Computed values

Q: What does HSE06 give for Na_{Bi} in rhombohedral Bi2Se3 in R-3m, #166 (1 out of 14) (remark: doubtful: it includes the strain energy of another functional's geometry)?
A: The ΔE_sub is 0.6 eV.

Task: estimate the LDA result for PtNiSi in P4/nmm, #129.
Answer: DOS within ~0.4 eV of EF 0.184 states/eV per atom

Q: What does r²SCAN give for Pd substituting for Zn in Zn2SiO4 in I-42d (1 in 12)?
A: The theoretical widest band gap in the vicinity of the Fermi level is 1.441 eV and the theoretical E_LUMO − E_HOMO is 1.441 eV.
When undoped Zn2SiO4 (willemite, R-3) is measured, the band gap is 5.4 eV.

Task: estimate the SG4 result for an Au2Zn3(100) slab in Fdd2, #43 (thickness t = 9.2 Å) (remark: doubtful: it includes the strain energy of another functional's geometry).
Answer: surface energy γ 0.9 J/m2

Task: estimate the PET-OMat-S (machine-learned potential) result for the (110) surface of TaNb2W3 in P4/mmm (9.1 Å film).
Answer: surface energy γ 2.7 J/m2

Q: What does HSE06 give for Pd_{Cu} in Ag2CuAl2 in R3m, #160 (1 out of 7) (remark: doubtful: it includes the strain energy of another functional's geometry)?
A: The ΔE_sub is -1.3 eV.

Task: estimate the MACE-MPA-0+D3(BJ) (machine-learned potential) result for ordered CaMg0.5Hg1.5O3 in C2/m, #12.
Answer: heat of formation -1.9 eV per atom

Q: What does WC give for a sheet of VSiTe in P4/nmm (3 layers)?
A: The DOS within ~0.2 eV of EF is 0.653 states/eV per atom.

Task: estimate the r2SCAN+rVV10 result for a Ti5Ni3(110) slab in P4/mmm, #123 (thickness t = 6.3 Å).
Answer: workfunction 4.0 eV

Task: estimate the DSH result for Sb_{P} (next to 3 Al and 1 In) in ordered In0.25Al0.75P0.5As0.5 in Cm, #8 (1 out of 8).
Answer: theoretical widest band gap in the vicinity of the Fermi level 2.240 eV and theoretical E_LUMO − E_HOMO 2.240 eV

Task: estimate the r²SCAN result for a Zr6CuAs2(10-10) slab in P-62m, #189 (thickness t = 12.8 Å).
Answer: workfunction 3.7 eV

Q: What does optB88-vdW give for V_{Mo}^{0} (site 3 of 4) in TaMo3 in P4/mmm, #123 (supercell of 32 atoms)?
A: The DOS within ~0.4 eV of EF is 0.708 states/eV per atom.